Computed values

VO5P (#5), temperature: 300 / DFT-r2SCAN / lattice contribution to the thermal conductivity at 300 K, maximized over direction (Boltzmann equation, r2SCAN functional): 7.33 W m-1 K-1 / isotope-pure κ_ph at T = 300 K, averaged over directions (BTE, r2SCAN): 5.25 W m-1 K-1 / four-phonon scattering rate of heat-carrying phonons normalized to their total rate at 300 K (Boltzmann equation, r2SCAN functional): 10.6 % / phonon mean-free-path at a normalised accumulated thermal conductivity of 0.5 at 300 K (Peierls–Boltzmann equation, r²SCAN): 41.3 nm / κ_lat along the a axis at 300 K from the phonon Boltzmann equation in r2SCAN: 6.56 W m-1 K-1 / κ_L along b at 300 K (r2SCAN, phonon BTE): 2.49 W m-1 K-1
ZnBe2Li3As3 (#156) / a fit to the RPA's screening (on r²SCAN's bands) / inverse range of the dielectric screening: 1.22 Å⁻¹
MoBeO4 (#216), (100)-oriented surface / DFT-r2SCAN / E_surf: 0.3 J/m2
PtFeNaO4 (#26) / r²SCAN+U (remark: without scattering by spins) / r2SCAN+U phonon thermal conductivity in the a direction at 300 K from Boltzmann transport theory: 23.45 W m-1 K-1 / lattice thermal conductivity along the b axis at 300 K (BTE, r2SCAN+U): 6.90 W m-1 K-1 / r²SCAN+U Boltzmann transport lattice thermal conductivity κ_lat along [001] at 300 K: 5.97 W m-1 K-1 / largest principal value of the r2SCAN+U BTE lattice thermal conductivity tensor at 300 K: 23.45 W m-1 K-1 / r2SCAN+U BTE mean phonon thermal conductivity at 300 K neglecting phonon-isotope scattering: 12.16 W m-1 K-1
Ge3Te2Se (#164) / r²SCAN with spin-orbit coupling / E_inv (r2SCAN, negative for inverted bands): 0.03 eV
Ag2Mn (#71) / DFT-r2SCAN / calculated density: 8.96 g/cm3 / formation energy with respect to competing phases: 48 meV atom⁻¹ / E_coh per atom: 2.96 eV/atom / density of states at the Fermi level: 0.36 per eV per atom
HfSi3 (#63) / DFT-r2SCAN / formation energy: -0.3 eV/atom
CoTiLiGe (#216) / r²SCAN+rVV10 / calculated density: 6.44 g/cm3 / E_coh per atom: 4.41 eV/atom
PdNaCsP2 (#63), carriers: holes, per-atom: 0.1 / DFT-r2SCAN / superconducting T_c at 0.1 holes/atom (r2SCAN): 7.6 K / T_c (anisotropic, r2SCAN, 0.1 holes/atom): 8.2 K / r2SCAN λ_ep at a hole doping of 0.1 h⁺/atom: 0.94 / r2SCAN ω_ln for hole doping of 0.1 per atom: 10.6 meV
AgCuAsP3 (#14), temperature: 600, bands: hse06, carriers: electrons, doping: 19 / strained cells' stresses (r²SCAN+rVV10) / longitudinal elastic modulus (AMSET input): 142 GPa
Mo2WScLiO8 (#36) / DFT-HSE06 / formation energy: -2.4 eV/atom
Sr2TiTaO6 (I4/m) / r²SCAN+D3 / formation energy: -3.4 eV/atom